- aqueous [SnF4(OH)2]²⁻, octahedral, singlet: B3LYP-D4/C-PCM with no outer waters minimum tin-to-fluorine bond distance 2.032 angstrom, longest bonded Sn–F distance 2.039 angstrom, smallest Sn–O bond length to a hydroxido ligand 2.041 angstrom, longest Sn–O(hydroxo) distance 2.046 angstrom